First-principles data

formula	method	theoretical Eg [eV]
thiospinel Cr₂MnS₄	revTPSS	0.50